Formula, Space group, System, Functional, Remark, Substitutional energy [eV]
In5GaAs5Sb, Cm, "tellurium dopant on an arsenic site (Te_As) (site 1 of 5), sublattice concentration 1/15", DFT (PBEsol), doubtful, 0.22